[r²SCAN] Ge(111) covered by NiB: interfacial energy σ = 0.85 J/m2
[r²SCAN+rVV10] Pnma CaTiO3(010) on Fm-3m Na2S(111): work of separation W_sep = 0.94 J/m2, smallest cross-interface atomic separation = 2.26 Å, interfacial dipole energy = 1.17 eV